Cs4InSn2Bi in C2/c, no. 15, (112)-oriented surface
functional: r²SCAN
surface energy: 0.2 J/m2

ScBeCF in P63mc, no. 186, (10-11)-oriented surface
functional: r²SCAN
remark: may be polar
surface energy: 1.7 J/m2

Cs2SrCdI6 in I4/m, no. 87, (110)-oriented surface, alternative termination
functional: r2SCAN+rVV10
surface energy: 0.3 J/m2

spinel Zn2SiO4, (110)-oriented surface
functional: r²SCAN
surface energy: 1.0 J/m2

InSn3Sb in R3m, no. 160, (10-17)-oriented surface
functional: r2SCAN+rVV10
surface energy: 0.7 J/m2

Mg3MoN4 in P-6m2, (10-13) surface
functional: r²SCAN
remark: may be polar
surface energy: 1.1 J/m2

NbV5C3 in C2/m, no. 12, (010)-oriented surface
functional: r²SCAN
surface energy: 2.8 J/m2

Cu2MgIn2S5 in Cm, (100) surface
functional: r²SCAN
remark: may be polar
surface energy: 0.7 J/m2

MnFe3Al in P21/c, no. 14, (11-2)-oriented surface
functional: r²SCAN
surface energy: 2.2 J/m2

U2IrZn3 in P63/mmc, no. 194, (10-11)-oriented surface
functional: r²SCAN
surface energy: 1.6 J/m2

YMgCu4 in F-43m, no. 216, (210)-oriented surface
functional: r²SCAN
surface energy: 1.5 J/m2

Ba2IrO5 in Pnma, no. 62, (101)-oriented surface
functional: r²SCAN
surface energy: 0.6 J/m2

NbTc2 in I4/mmm, no. 139, (110)-oriented surface
functional: r²SCAN
surface energy: 2.6 J/m2

Ir2FeAl in Fm-3m, no. 225, (331)-oriented surface
functional: r²SCAN
surface energy: 2.5 J/m2

BaCa2(AsO4)2 in R-3, no. 148, (01-15)-oriented surface
functional: r²SCAN
surface energy: 0.6 J/m2

MnAl12 in Im-3, no. 204, (211)-oriented surface
functional: r²SCAN
surface energy: 1.2 J/m2

Cd3Cr8GeS16 in P-4m2, no. 115, (001)-oriented surface
functional: r²SCAN
remark: may be polar
surface energy: 0.7 J/m2

Nb3Cr3C in Fd-3m, (331) surface, no spin
functional: r²SCAN
surface energy: 3.1 J/m2

Rb3K(BF4)4 in P21/m, (20-1) surface
functional: r²SCAN
surface energy: 0.2 J/m2

NaAl(SeO4)2 in C2/m, no. 12, (112)-oriented surface
functional: r²SCAN
surface energy: 0.4 J/m2

CdMnO3 in R-3c, no. 167, (01-15)-oriented surface
functional: r2SCAN+U
remark: may be polar
surface energy: 1.2 J/m2

PbHf3O8 in P-42m, no. 111, (001)-oriented surface
functional: r²SCAN
surface energy: 1.2 J/m2

AgSbSe in P21/c, no. 14, (10-2)-oriented surface
functional: r2SCAN+rVV10
surface energy: 0.3 J/m2

ordered Mg0.5Hg0.5Te in I-42d, no. 122, (110)-oriented surface
functional: r2SCAN+rVV10
surface energy: 0.3 J/m2